Simulation summary

We ran GFN1-xTB (tight binding) on Al2PAs [R3m] and found that its arithmetic mean of the Voigt and Reuss shear moduli is 33.52 GPa, its isotropic Young's modulus in the Voigt–Reuss–Hill (VRH) scheme is 86.51 GPa, its C11 is 122.0 GPa, its C12 is 47.38 GPa, its C13 is 38.23 GPa and its C33 is 127.6 GPa.

We ran SevenNet-l3i5 (machine-learned potential) on Hf2N2Se [P6_3/mmc, hexagonal] and found that its arithmetic mean of the Voigt and Reuss shear moduli is 57.23 GPa, its isotropic Young's modulus in the Voigt–Reuss–Hill (VRH) scheme is 152.5 GPa, its C11 is 244.9 GPa, its C12 is 142.2 GPa, its C13 is 94.57 GPa and its C33 is 224.2 GPa.